Simulation summary

CrN [P-6m2], Cr and N on each other's sites, charge: 0 | r²SCAN (remark: ends as another defect, in which an exchanged atom lies far from the site that it was given) | formation energy of a pair of neighbouring anti-site defects: 8.99 eV
Ca4Bi2O [I4/mmm], La on Ca's site, site 4e at 0 0 0.16 | r2SCAN+rVV10 with HSE06 band edges | E(+/0) - E_VBM: 1.42 eV | E_CBM - E(+/0): 0.01 eV
InAsS₃ [Pnma, orthorhombic], Sn incorporated on the In sublattice (SnIn), in the growth that favours it most | r2SCAN+rVV10 with HSE06 band edges | defect formation enthalpy with the Fermi energy at midgap: -0.31 eV
Sc5RuGa4 [P4/mmm], (001) surface, ending in Sc over Ru and, on the other side, ending in Ga over Sc, Ga, Sc, Ga and Sc | r²SCAN | surface energy averaged over both terminations: 1.36 J m-2 | average isotropic surface stress (positive = tensile): 1.3 N/m
BaMo₄O₈(PO₄)₂ [I4̄2m, tetragonal], Y incorporated on the Ba sublattice (YBa) | r2SCAN with HSE06 band edges (remark: further charges may be stable) | PL FWHM (300 K, hole capture, initial charge 0): 0.61 eV
terbium copper tin sulfide Tb₃CuSnS₇ [P6₃, hexagonal], Cu vacancy (VCu) | r2SCAN with HSE06 band edges (remark: 4f levels left out) | E(+/-) - E_VBM: 0.41 eV | E_CBM - E(+/-): 2.15 eV
CaP₄O₁₁ [Cmce, orthorhombic], interstitial H (Hᵢ), in the growth that favours it most | r2SCAN with HSE06 band edges | E_f(q = +1, EF = E_VBM): -2.23 eV | E_f(q = 0, EF = E_VBM): 2.70 eV | E_f(q = -1, EF = E_VBM): 5.75 eV
ordered Ga₀.₅Al₀.₅P [P4̄m2, tetragonal], C incorporated on the P sublattice (CP) | HSE06 | E(0/-) - E_VBM: 0.06 eV | E_CBM - E(0/-): 2.23 eV